First-principles data

At the r²SCAN level, an O-vacancy defect with NH added, near the a-HfO₂/a-In₂O₃ heterointerface (distance from interface 1 into the amorphous HfO₂: 0.0 Å) (remark: one site in one model; a metastable level in HSE06; the glass itself may hold the carrier; the passivant doesn't stay bonded at the defect; its depth differs with its charge; the same calculation in HSE06 missed its lab check) shows an E(+2/+1) − EV, with EV of amorphous In₂O₃ of 0.96 eV.